DFT results

We ran r2SCAN on orthorhombic Ag2ZnTiS2Te2 [Fmm2] and found that its ρ is 5.201 g/cc, its ⟨dNN⟩ is 2.446 angstrom, its unit cell dimension a is 8.061 angstrom, its cell length b is 8.508 angstrom, its c is 12.07 angstrom and its average nearest-neighbor distance at the 4-coordinate Ti site is 2.460 angstrom. When Mg5AsP7 [Cm] is calculated with r2SCAN, the ρ is 2.832 g/cc, the ⟨dNN⟩ is 2.363 angstrom, the unit cell dimension a is 6.472 angstrom, the cell length b is 11.14 angstrom, the c is 7.060 angstrom and the cell angle beta (conventional cell) is 107.8 degrees. When monoclinic Ga2Te2S [Cc] is calculated with r2SCAN, the ρ is 4.670 g/cc, the ⟨dNN⟩ is 2.435 angstrom, the unit cell dimension a is 10.69 angstrom, the cell length b is 10.29 angstrom, the c is 7.293 angstrom and the cell angle beta (conventional cell) is 130.8 degrees. When monoclinic HfNbMo2 [Pm] is calculated with r2SCAN, the ρ is 11.03 g/cc, the ⟨dNN⟩ is 2.746 angstrom, the unit cell dimension a is 2.936 angstrom, the cell length b is 4.536 angstrom, the c is 5.350 angstrom and the cell angle beta (conventional cell) is 101.7 degrees.